Compound & Symmetry & Method & Result \\
\hline
Sc2Rh5B2P & P4/mbm, no. 127 & r2SCAN & lightness in the CIE L*a*b* color space 76; CIELAB a* -1; CIELAB b* (+ yellow, − blue) 1; C* (CIELAB color) 2 \\
KPbScBr6 & P-31c, no. 163 & r2SCAN+rVV10 shifted to the HSE06 gap & n(0) 1.91; optical dielectric constant 3.65; refractive index at a wavelength of 589 nm 1.98; long-wavelength Δn 0.073; double refraction for 589 nm light 0.090; Abbe's number 19 \\
C10H10CrO5S & P-1, no. 2 & r2SCAN + SOC & magnitude of the valence-band spin splitting 0.00 meV; k-linear spin-splitting coefficient of the valence band 0.00 eV Å; energy separation of the spin-split conduction bands 0.00 meV; spin-splitting strength α in the conduction band 0.00 eV Å \\
FePdPtAu & P4mm & r2SCAN & real part of the dielectric constant at a wavelength of 633 nm -6.5; absorptive part ε_2 of the complex permittivity for 633 nm light 25 \\
Sr2YCo2GaO7 & Ima2, no. 46 & r2SCAN+U & average Bader charge of Sr 1.60 e; average Bader charge of Y 2.22 e; average Bader charge of Co 1.28 e; average Bader charge of Ga 1.86 e; average Bader charge of O -1.41 e \\
Hf2TaCo2 & Immm & r2SCAN & 400–700 nm absorption cross section per volume of a sphere in water in the small-particle limit 13 μm²/μm³; 700–1350 nm absorption cross section per volume of a sphere in water in the small-particle limit 3.9 μm²/μm³ \\
K2YSbTe4 & P2/m & r2SCAN+rVV10 & electron effective mass along the b axis 0.15 m0; electron effective mass in a direction tilted 3 degrees from the a axis 0.32 m0; effective electron mass at 3° to the ab-plane normal 0.64 m0 \\
ZrPd6Al5 & Cmmm & r2SCAN & plasma energy ħω_p 4.29 eV; r.m.s. Fermi speed 5.50 ×10⁵ m/s; λ × ρ_0 16.0 ×10⁻¹⁶ Ω m²; minimum unscreened plasma frequency 3.07 eV; maximum plasma energy ħω_p 5.07 eV; resistivity–mean free path product along the best axis 11.7 ×10⁻¹⁶ Ω m² \\